Simulation summary

crystal	symmetry	method	states at the Fermi level [per eV per atom]
Fe2GaSi	P4/mmm	r²SCAN	0.71
TiFeCoZn	Pmmm	r²SCAN	0.29
In3PdY4	P4/mmm	r²SCAN	0.50
AlAu2Zn	C2/m	r²SCAN	0.22
LaRhSi2	P21/m	r²SCAN	0.66
Ag4ZnAl7	P-3m1	r²SCAN	0.24
ScV3B8	P6/mmm	r²SCAN	0.29
VZnZr2	P4/mmm	r²SCAN	0.37
Ge2PtRhSr	P4/nmm	r²SCAN	0.39
F4Fr2Tl	I4/mmm	r²SCAN	0.16
ScZrNiIr	F-43m	r²SCAN	0.70
AuGe4La2Pt3	P-4m2	r²SCAN	0.45
AsCu4LaP2	P4/nmm	r²SCAN	0.15
HfLa3Pd12	P4/mmm	r²SCAN	0.21
LaPt2SiSn	P4/nmm	r²SCAN	0.54
Ag2F5	C2/c	r²SCAN	0.30